Simulation summary

Calculations on germanium nitride (Ge3N4) (I-43d, no. 220) with PBE (remark: doubtful: it includes the strain energy of another functional's geometry) yield a relative energy vs. the P63/m polymorph of 57.17 meV per atom.